Simulation summary

Ag2SbTe2Se in Cmc21
functional: r²SCAN
bulk modulus: 23 GPa

Zn<sub>4</sub>LuY<sub>3</sub>P<sub>4</sub>O<sub>4</sub> in Pm
functional: MACE-MPA-0+D3(BJ) (machine-learned potential)
bulk modulus: 105 GPa

Sr<sub>4</sub>SeTe<sub>3</sub> in Cmmm
functional: GGA-PBEsol
bulk modulus: 38 GPa

In3GaSe4 in Pm-3m
functional: optB88-vdW
bulk modulus: 52 GPa

intermetallic Hf<sub>4</sub>Ru<sub>3</sub>Ir in I4/mmm
functional: PET-OMAD-S (machine-learned potential)
bulk modulus: 199 GPa

Cu2HgGeS2Te2 in Fmm2
functional: MACE-MPA-0 (machine-learned potential)
bulk modulus: 47 GPa

Ta3NbNi4Si4 in Pm
functional: SevenNet-l3i5 (machine-learned potential)
bulk modulus: 210 GPa

rubidium yttrium indium iodide RbYIn<sub>2</sub>I<sub>6</sub> in R3
functional: PET-MAD-S 1.6 (machine-learned potential)
bulk modulus: 10 GPa

intermetallic Mn<sub>3</sub>Fe<sub>2</sub>Co<sub>2</sub> in R3m
functional: MEAM (force field)
bulk modulus: 168 GPa

intermetallic Ta<sub>4</sub>W<sub>3</sub> in Cm
functional: PET-OMAD-S (machine-learned potential)
bulk modulus: 218 GPa

CdMg<sub>2</sub>CaTe<sub>2</sub>Se<sub>2</sub> in I4/mmm
functional: DFT-LDA
bulk modulus: 59 GPa

intermetallic Ag<sub>4</sub>Cu<sub>5</sub> in P-1
functional: GGA-PBEsol
bulk modulus: 139 GPa

RaLi<sub>2</sub>GeTe<sub>4</sub> in I-42m
functional: PET-MAD-S 1.6 (machine-learned potential)
bulk modulus: 25 GPa

VW7Mo4Pd4 in I4mm
functional: GGA-PBEsol
bulk modulus: 280 GPa

intermetallic Sr<sub>2</sub>Ag<sub>2</sub>Zn in C2/m
functional: HSE
bulk modulus: 32 GPa

intermetallic Sc<sub>3</sub>Ir<sub>2</sub>NiSn<sub>3</sub> in P-62m
functional: GGA-PBEsol
bulk modulus: 136 GPa

MnFe5Pt2Ni8 in P1
functional: MACE-MPA-0 (machine-learned potential)
bulk modulus: 185 GPa

Mg<sub>4</sub>N<sub>2</sub>HF in Imma
functional: PET-MAD-S 1.6 (machine-learned potential)
bulk modulus: 96 GPa

intermetallic Ta<sub>4</sub>VMo in P4/mmm
functional: GGA-PBEsol
bulk modulus: 218 GPa

intermetallic Ti<sub>2</sub>RuAu in P4/mmm
functional: GGA-PBEsol
bulk modulus: 188 GPa

strontium platinum telluride SrPtTe in Cmcm
functional: r²SCAN
bulk modulus: 67 GPa

indium pyrosilicate in Fd-3m
functional: GGA-PBEsol
bulk modulus: 248 GPa

intermetallic V<sub>6</sub>Cr<sub>2</sub>Mo<sub>3</sub>In in Immm
functional: SevenNet-l3i5 (machine-learned potential)
bulk modulus: 228 GPa

intermetallic TaCo<sub>4</sub>Al<sub>3</sub> in I4/mmm
functional: GGA-PBEsol
bulk modulus: 203 GPa

CoRu5Ni6Cu3 in P31m
functional: PET-OMat-S (machine-learned potential)
bulk modulus: 210 GPa

intermetallic U<sub>4</sub>Ir<sub>4</sub>GaSn in P4/m
functional: MACE-MPA-0 (machine-learned potential)
bulk modulus: 145 GPa

Hg<sub>2</sub>SSe in I-42d
functional: Stillinger-Weber (force field)
bulk modulus: 59 GPa

Sn<sub>2</sub>Si<sub>5</sub>C in Cm
functional: PET-OMAD-S (machine-learned potential)
bulk modulus: 86 GPa

intermetallic Co<sub>4</sub>In<sub>3</sub>Sn<sub>4</sub>Pb in Amm2
functional: SevenNet-l3i5 (machine-learned potential)
bulk modulus: 87 GPa

intermetallic Mg<sub>3</sub>PdGa<sub>2</sub>Al<sub>3</sub> in P-62m
functional: PET-OMat-S (machine-learned potential)
bulk modulus: 67 GPa

intermetallic Ta<sub>3</sub>V<sub>3</sub>FeIr in R3
functional: r²SCAN
bulk modulus: 240 GPa

barium vanadium fluoride BaVF<sub>6</sub> in R-3m
functional: MACE-MPA-0+D3(BJ) (machine-learned potential)
remark: doubtful: the cell is unstable against strain in DFT
bulk modulus: 51 GPa